Computed values

crystal & space group & system & functional & remark & result \\
\hline
triclinic C₆H₆N₄O₂ & No. 2 & +3% biaxial (001) strain at constant perpendicular cell length & rVV10 & - & energy relative to the unstrained cell 2.551 meV/atom; mean in-plane stress, positive in tension 1.340 GPa \\
Cs2MnF5 & P4/mmm & +1.5% biaxial strain in the (001) plane & B1WC & not the ground state; doubtful & calculated band gap 2.56 eV \\
tetragonal LiLuO₂ & No. 141 & +1.5% (110) biaxial strain & LDA & - & mean electron mass 0.42 m_e \\
monoclinic CaCd₂S₃ & No. 12 & - & PBEsol & without LO-TO splitting & top optical phonon 276 cm-1 \\
tetragonal Cd₄SSeTe₂ & No. 115 & - & PBEsol & - & volume 30.2 Å³/atom \\
tetragonal HgMgSeTe & No. 115 & - & PBEsol+SOC & - & calculated smallest direct gap 0.231 eV \\
orthorhombic TaNb₃O₈F₄ & No. 25 & - & HSEsol & - & calculated band gap 3.40 eV \\
orthorhombic Al₅Ga₃N₈ & No. 21 & - & HSE06 & doubtful & hole mass (harmonic mean over directions) 0.575 m_e \\